Compound & Space group & Method & Enthalpy of formation [eV per atom] \\
\hline
HfZr2NiRh2Al3 & Amm2 & r²SCAN & -0.84 \\
HfCrCo & Imma & r²SCAN & -0.11 \\
Mg$_2$RhAg & P4/mmm & r²SCAN & -0.36 \\
Sr$_3$PaPu$_2$N$_6$ & C2/m & r²SCAN & -1.44 \\
Cs$_3$Tb$_2$YTe$_6$ & C2/m & r2SCAN+rVV10 & -1.67 \\
Sc$_2$Ag$_2$Al & Cmmm & r²SCAN & -0.29 \\
YTiS$_3$ & Pnma & r²SCAN & -1.98 \\
PuAgAsO & P4/nmm & r²SCAN & -1.70 \\
FeIrS$_4$ & P2$_1$/c & r²SCAN & -0.44 \\
La$_2$Pd$_3$AuGe$_4$ & P$\bar{4}$m2 & r²SCAN & -0.83 \\
C16H16N4O & P-1 & r2SCAN+rVV10 & -0.04 \\
Ni$_2$InSeS$_2$ & Cc & r²SCAN & -0.47 \\
Li$_4$FeSi$_2$O$_7$ & Cc & r2SCAN+U & -2.61 \\
RaPtH$_6$ & R$\bar{3}$m & r²SCAN & -0.53 \\
MgPtAl & Pnma & r²SCAN & -0.92 \\
K$_2$InVCl$_6$ & P$\bar{1}$ & r2SCAN+U+rVV10 & -1.68 \\